We ran r²SCAN, with a core hole on In2O (space group Pa-3) and found that its average O 1s binding energy (core-hole method) is 527.69 eV and its maximum O 1s BE difference between sites is 0.00 eV.

When Rb3BaBi4O12 (space group P4/mmm) (element: O) is calculated with r²SCAN, with a core hole, the average O 1s binding energy (core-hole method) is 527.69 eV and the maximum O 1s BE difference between sites is 0.71 eV.

We ran r²SCAN, with a core hole on Li4Al3NbO8 (space group R3m) (element: O) and found that its average O 1s binding energy (core-hole method) is 531.08 eV and its maximum O 1s BE difference between sites is 0.64 eV.

When BaIn2O3 (space group P6322) is calculated with r²SCAN, with a core hole, the average O 1s binding energy (core-hole method) is 529.16 eV and the maximum O 1s BE difference between sites is 0.00 eV.

We ran r²SCAN, with a core hole on BaPrCuFeO5 (space group P4mm) and found that its average O 1s binding energy (core-hole method) is 528.43 eV and its maximum O 1s BE difference between sites is 0.30 eV.

When delafossite YCuO2 (space group R-3m) is calculated with r²SCAN, with a core hole, the average O 1s binding energy (core-hole method) is 529.36 eV and the maximum O 1s BE difference between sites is 0.00 eV.

We ran r²SCAN, with a core hole on Ba2Fe2SiO7 (space group Cmm2) (element: O) and found that its average O 1s binding energy (core-hole method) is 528.98 eV and its maximum O 1s BE difference between sites is 3.13 eV.